DFT results

RbGaSe2 (C2/c) was studied in r2SCAN+rVV10, where its E_form equals -1.10 eV/atom. tetragonal ZnCaSi2As4 (I-4) was studied in DD-r2SCANH with spin-orbit coupling, where its computed electronic band gap equals 1.14 eV. Fe7Co2 (P-3m1) was studied in rev-vdW-DF2, where its E_form equals -0.03 eV/atom. Within HSE, monoclinic In2AgSbTe2 (Cm) (carriers: holes) is found to have a HSE06 hole effective mass along the lightest direction of 0.21 m_0, a largest principal hole effective mass (HSE06) of 1.04 m_0, an assured DOS mass md* for holes from HSE06 of 0.32 m_0, a valence band complexity factor Nv*K* from HSE06 of 0.8, an assured valence-band Fermi surface complexity factor Nv*K* from HSE06 of 0.8 and a minimum vertical separation between the two highest valence bands near the VBM (HSE06) of 0.06 eV. Within HSE, monoclinic Sn2Cd2As3P (C2) is found to have a computed electronic band gap of 0.44 eV. orthorhombic Rh3Mg (Imm2) was studied in GGA-PBEsol, where its compression modulus equals 209 GPa. A (010) slab of monoclinic NiWO4 (nickel(II) tungstate) (P2/c) was studied in r²SCAN, where its cation-site H2O adsorption energy equals -0.98 eV, its cation-site CO adsorption energy equals -0.67 eV and its ΔΔE_ads(CO − H2O) at a metal/metalloid ion site equals 0.31 eV. ScInS3 (P21/m) was studied in r2SCAN+rVV10, where its net magnetization equals 0.00 μB/atom.